Calculated properties

Crystal  Case  Functional  Nuclear quadrupole coupling constant (NQCC) of gallium-69 [MHz]  net spin within the atom's Voronoi cell [electrons]
GaN  Au_Ga, charge +1, spin 3/2, about C3v symmetry, nucleus: Ga with 4 N at 1.93 to 1.95 Å, 3.24 Å from the atom with the most spin, mean of 6 alike  r2SCAN on HSE06 geometries  9.45  0.002